an isolated neutral N–Ta atom pair (lowest electronic state identified) was studied in scalar-relativistic r²SCAN, where its HOMO level at 0.2 Å separation equals -6.20 eV, its HOMO level at 0.25 Å separation equals -6.41 eV, its HOMO level at 0.3 Å separation equals -5.38 eV, its HOMO level at 0.35 Å separation equals -4.02 eV, its HOMO level at 0.4 Å separation equals -3.09 eV and its HOMO level at 0.45 Å separation equals -2.60 eV. The reaction O-WCl4* + GeH4 → O-WHCl3* + GeH3Cl (ligand swap with a co-reactant; following O-H* + WCl5 → O-WCl4* + HCl; the grafted W is bonded to one O and one OH of the surface) on OH-terminated α-cristobalite SiO2(101), 4.9 single SiOH/nm² (1.63 nm² supercell) was studied in transition-state theory on HSE06-D3(BJ)//r²SCAN+rVV10 with a ωB97M-V cluster correction (remark: not checked against measurements), where its log10 of the reaction rate per free site in s⁻¹ from the gas at 1 Torr and 100 °C equals -5.8, its log10 of the reaction rate per free site in s⁻¹ from the gas at 1 Torr and 200 °C equals -3.9, its log10 of the reaction rate per free site in s⁻¹ from the gas at 1 Torr and 300 °C equals -2.7, its log10 of the reaction rate per free site in s⁻¹ from the gas at 1 Torr and 400 °C equals -1.8, its log10 of the rate constant in s⁻¹ from the adsorbed state at 100 °C equals 0.3 and its log10 of the rate constant in s⁻¹ from the adsorbed state at 200 °C equals 2.9.